DFT results

- Bi5SbSe3Te6, neutral selenium on the tellurium site (site 4 of 6) in a sheet, 30-atom host supercell: mTASK (remark: doubtful) ionization energy 5.6 eV
- Ga5Al3As7Sb in Pm, beryllium incorporated on the aluminum sublattice (site 1 of 3), 1/6 substitution: MS-PBEl theoretical widest gap near the Fermi level 0.708 eV, theoretical gap between filled and empty levels 0.000 eV
- LiAgMn2TiSe6 in P312: WC theoretical band gap 0.0 eV
- Y8As3PS4 in R-3m: optPBE-vdW density of states within about 0.4 eV of the Fermi level 0.332 states/eV per atom
- Sr3STeSe in P2/m: r2SCAN meta-GGA bulk modulus 43 GPa
- RhSb3S8 in R-3m, sheet, 2 ML: r2SCAN+D3(BJ) mean distance to the nearest neighbour 2.475 Å, height between the outermost atoms 8.894 Å, mean spacing of the layers 5.753 Å
- B11 TiAu, lead incorporated on the gold sublattice, 1/16 substitution: HSE06 hybrid DFT density of states within about 0.4 eV of the Fermi level 0.344 states/eV per atom
- Ti3Ir2Zn3 in P-62m, (10-10) surface, t_film = 12.0 Å: r2SCAN meta-GGA work function 4.1 eV
- Pd8Al2Sb in C2/m: PET-MAD-S 1.6 (machine-learned potential) lowest optical phonon at the zone centre (negative if imaginary) 56.53 cm⁻¹
- Mo4S5Se3 in P3m1, neutral molybdenum vacancy (site 4 of 4), 36 atoms per supercell, pure elements as reference: r2SCAN meta-GGA (remark: doubtful: it includes the strain energy of another functional's geometry) formation energy 5.9 eV
- AuAsTe4 in C2/m, (010) surface, t_film = 6.3 Å: MGGAC ionization energy 5.3 eV
- CuIn2AsSe2 in I-4m2, (100) surface, t_film = 8.4 Å: DFT-LDA (remark: doubtful: it includes the strain energy of another functional's geometry) surface energy 0.6 J/m²
- Cs2NiCl5 in I4mm: DFT-LDA electron effective mass 2.32 electron masses
- Ti6CoCu5 in C2/m, (001) surface, 6.3 Å film: r2SCAN meta-GGA density of states within about 0.2 eV of the Fermi level 0.931 states/eV per atom, spin polarisation near the Fermi level 30.27 %, largest spin moment on one atom 1.484 μB
- Cs2NaCrF6 in Fm-3m, (110) surface, t_film = 9.2 Å: PBEsol+DMFT largest lasting moment of a d shell in the paramagnet 2.928 μB, largest instantaneous moment of a d shell 3.011 μB
- pilsenite (Bi4Te3) in R-3m, (11-20) surface, t_film = 6.7 Å: DFT (PBEsol) surface energy 0.5 J/m²
- AgGaSeS in Pc: DFT (PBEsol) electron effective mass 0.09 electron masses
- Hf3Pd2Al7 in C2/m, neutral hafnium vacancy (16-fold site), 36 atoms per supercell, pure elements as reference: DFT (PBEsol) (remark: doubtful: it relaxed to a cell whose proportions differ from the given one's by over 8%) formation energy 3.5 eV
- full-Heusler Co2MnGa, (110) surface, t_film = 6.0 Å: DFT (PBEsol) magnetic moment 1.1 μB per atom
- BaSr3PBr5 in Imm2: DFT (PBEsol) (remark: doubtful: the cell and its end members may not have kept one structure) energy of mixing from Sr4PBr5 and Ba4PBr5 in the C2/m structure -2.718 meV/atom
- ZrGeO4 in P21/c, (010) surface, 9.3 Å film: WC electron affinity 4.7 eV
- CaMg3Zn in P21/m, (010) surface, 8.5 Å film: BEEF-vdW work function 3.5 eV
- CdHg2Se3 in Cc: HSE06 hybrid DFT formation energy -0.5 eV per atom
- Pt3SeS3Te2 in P3m1, neutral lithium interstitial, 36-atom host supercell: r2SCAN+D3(BJ) largest shift of a host atom 0.262 Å
- ZrNi2Cu in I4/mmm, (100) surface, t_film = 5.7 Å: r2SCAN+rVV10 work function 4.0 eV
- CaBiO3 in P2_1/c: HSE06 hybrid DFT theoretical band gap 1.8 eV
- Ba2LaFeO6 in Fm-3m, zirconium incorporated on the lanthanum sublattice, 1/4 substitution: r2SCAN meta-GGA theoretical gap between filled and empty levels 0.000 eV
- HfTiV2Ge2 in I4mm, magnesium incorporated on the titanium sublattice, 1/5 substitution: r2SCAN meta-GGA density of states within about 0.4 eV of the Fermi level 0.561 states/eV per atom
- Li4UO5 in I4/m, (110) surface, t_film = 18.9 Å: r2SCAN meta-GGA ionization energy 5.7 eV
- Ti3Ru2Au in P4/mmm, (101) surface, t_film = 11.6 Å: r2SCAN meta-GGA mean distance to the nearest neighbour 2.575 Å, distance between the film's outermost nuclei 10.21 Å, shortest distance between two atoms 2.413 Å
- MoRu2Ni2 in I4mm, W substituting for Mo, 1 in 5: PBEsol+DMFT largest lasting moment of a d shell in the paramagnet 0.260 μB, largest instantaneous moment of a d shell 1.759 μB
- Fe4PdNi5 in Pmmm, (110) surface, t_film = 8.2 Å: DFT (PBEsol) surface energy 2.3 J/m²